Formula	System	Method	Remark	Result
α-Al2O3	N_O-Si_Al pair, charge -1, spin 1/2, about C1 symmetry	DD-PBE0 on HSE06 geometries	this charge is never the stable one	summed spin population Σρ(Al) 0.03 electrons; summed spin population Σρ(N) 0.04 electrons; summed spin population Σρ(O) 0.39 electrons; summed spin population Σρ(Si) 0.54 electrons
AlN	Pd_Al center, charge +2, spin 1/2, about Cs symmetry	DD-PBE0 on HSE06 geometries	-	summed spin population Σρ(Al) 0.03 electrons; summed spin population Σρ(N) 0.64 electrons; summed spin population Σρ(Pd) 0.33 electrons